GdAlWO6 [#163] by HSE06 → highest magnetic moment on any atom 6.89 Bohr magnetons, saturation magnetic polarisation Js 0.75 T, ferromagnetic stabilization energy relative to the lowest competing magnetic order 0.0 meV per magnetic atom
LaMgCo4 [#216] by PBE → highest magnetic moment on any atom 1.38 Bohr magnetons, saturation magnetic polarisation Js 0.61 T, magnitude of the spin polarization at the Fermi level 86 %, ferromagnetic stabilization energy relative to the lowest competing magnetic order 44 meV per magnetic atom
CdCl2-type CoCl2 by r2SCAN+U (remark: the magnetic order is undecided) → highest magnetic moment on any atom 2.68 Bohr magnetons, saturation magnetic polarisation Js 0.00 T, ferromagnetic stabilization energy relative to the lowest competing magnetic order 0.0 meV per magnetic atom; vs experimental value: ordered moment 3.15 μB (for Co, 4.2 K)
Ra2CrWO6 [I4/mmm] by r2SCAN+U → highest magnetic moment on any atom 3.07 Bohr magnetons, saturation magnetic polarisation Js 0.00 T, ferromagnetic stabilization energy relative to the lowest competing magnetic order -16 meV per magnetic atom
LiNiCr(BO3)2 [R3] by r2SCAN+U → highest magnetic moment on any atom 2.43 Bohr magnetons, saturation magnetic polarisation Js 0.12 T, ferromagnetic stabilization energy relative to the lowest competing magnetic order -17.9 meV per magnetic atom
USbAs [#129] by PBE → highest magnetic moment on any atom 1.78 Bohr magnetons, saturation magnetic polarisation Js 0.00 T, magnitude of the spin polarization at the Fermi level 0.0 %, ferromagnetic stabilization energy relative to the lowest competing magnetic order -5 meV per magnetic atom
Eu2O2(SO4) [I-42m] by r2SCAN (remark: the magnetic order is undecided) → highest magnetic moment on any atom 5.98 Bohr magnetons, saturation magnetic polarisation Js 1.16 T, ferromagnetic stabilization energy relative to the lowest competing magnetic order 0.6 meV per magnetic atom
FeRh2O4(OH) [#44] by r2SCAN+rVV10 → highest magnetic moment on any atom 3.49 Bohr magnetons, saturation magnetic polarisation Js 0.00 T, ferromagnetic stabilization energy relative to the lowest competing magnetic order -366 meV per magnetic atom